DFT results

1. pristine TiN(100), reaction [C4H9S]* + Ru(EtCp)2 → EtCp* + [C4H9S]Ru(EtCp) (Ru(EtCp)2 = bis(ethylcyclopentadienyl)ruthenium) at a full inhibitor layer of butanethiol (bound by BuSH → C4H9S* + ½ H2; 5.6 per nm²), less one molecule per cell,, 1.78 nm² cell: rev-vdW-DF2//r2SCAN+rVV10 (remark: not checked against measurements; from a constrained structure, not a true saddle; the reference layer relaxed to a lower form) TS energy relative to separated reactants 4.40 eV, activation barrier from the adsorbed state 4.96 eV
2. dehydrated surface of amorphous SiO<sub>2</sub> bearing strained, exposed Si centers and 1.4 free OH groups per square nanometer, reaction [C6H5N]H* + HfCl4 → [C6H5N]HfCl3* + HCl at a full inhibitor layer of aniline (bound by aniline → C6H6N* + H*; 1.4 per nm²), less one molecule per cell,, 1.45 nm² cell: optB88-vdW//r2SCAN+rVV10 (remark: not checked against measurements; an unconfirmed saddle; one patch of a glass that a learned potential made; the slab has a lower form) TS energy relative to separated reactants 0.34 eV, activation barrier from the adsorbed state 1.70 eV
3. amorphous Al2O3 with 7.2 OH per nm², reaction O-H* + AlMe2(OiPr) → O-AlMe(OiPr)* + CH4 (AlMe2(OiPr) = isopropoxodimethylaluminium), 1.11 nm² cell: rev-vdW-DF2//r2SCAN+rVV10 (remark: r2SCAN+rVV10 missed its lab check on barriers; one patch of a glass that a learned potential made; the slab has a lower form) TS energy relative to separated reactants -1.60 eV
4. W (110), bare, reaction Ru(tmm)(CO)3 → Ru(tmm)(CO)2* + CO* (Ru(tmm)(CO)3 = tricarbonyl(trimethylenemethane)ruthenium) at a full inhibitor layer of acetic acid (bound by AcOH → C2H3O2* + ½ H2; 7.4 per nm²), 1.48 nm² cell: optB88-vdW//r2SCAN+rVV10 (remark: not checked against measurements; from a constrained structure, not a true saddle) TS energy relative to separated reactants 6.77 eV, activation barrier from the adsorbed state 7.24 eV, ΔE<sub>TS</sub>, inhibited minus uninhibited surface, each at its best site 11.32 eV
5. amorphous-phase Zn<sub>2</sub>SiO<sub>4</sub>, reaction Si-O + HF → Si-F + H-O of one molecule with one Si-O bond, at one 1.65 Å bond picked as typical, with the attacked Si bonded to 4 O, and the leaving O to 1 Si and 2 Zn at angles of 117° and 134° to the bond: rev-vdW-DF2 on r2SCAN+rVV10 geometries (remark: barely checked against measurements; a learned potential made the glass; other bonds change too; probably about 0.2 eV too low, to judge by coupled cluster on molecules; the search is unsure in glasses with a metal; the highest of 3 saddles) reaction barrier measured from the free molecule and the empty glass 0.90 eV
6. amorphous-phase Hf<sub>2</sub>Si<sub>2</sub>O<sub>5</sub>N<sub>2</sub>, reaction Hf-N + NH3 → Hf-NH2 + H-N of one molecule with one Hf-N bond, at one 2.01 Å bond picked for a low transition state and for a low product, with the attacked Hf bonded to 4 O and 2 N, and the leaving N to 2 Si and 1 Hf at angles of 121° and 138° to the bond: PBE0-D3(BJ) on r2SCAN+rVV10 geometries (remark: barely checked against measurements; a learned potential made the glass; other bonds change too; probably about 0.2 eV too low, to judge by coupled cluster on molecules; the search is unsure in glasses with a metal; the attacked bond doesn't fully break; a higher saddle may lie on the way) reaction barrier measured from the free molecule and the empty glass -0.28 eV
7. amorphous Si<sub>3</sub>N<sub>4</sub> with surface densities of 4.3 NH<sub>2</sub> and 4.3 NH per nm², reaction N-H* + Hf(OtBu)4 → N-Hf(OtBu)3* + tBuOH (Hf(OtBu)4 = tetrakis(tert-butoxo)hafnium) at a full inhibitor layer of acetylacetone (enol) (bound by Hacac + NH2* → C5H7O2* + NH3; 3.4 per nm²), 1.16 nm² cell: optB88-vdW//r2SCAN+rVV10 (remark: not checked against measurements; from a constrained structure, not a true saddle; its edge-sharing tetrahedra may be unusually reactive; one patch of a glass that a learned potential made; other bonds change too; the slab has a lower form) TS energy relative to separated reactants 6.76 eV, ΔE<sub>TS</sub>, inhibited minus uninhibited surface, each at its best site 7.88 eV
8. Cu (111), bare, reaction [C6H5S]* + Ru(tmm)(CO)3 → [C6H5S]Ru(tmm)(CO)2* + CO (Ru(tmm)(CO)3 = tricarbonyl(trimethylenemethane)ruthenium) at a full inhibitor layer of benzenethiol (bound by PhSH → C6H5S* + ½ H2; 5.4 per nm²), 1.48 nm² cell: r2SCAN+rVV10 (remark: not checked against measurements; from a constrained structure, not a true saddle) TS energy relative to separated reactants 9.21 eV, activation barrier from the adsorbed state 9.60 eV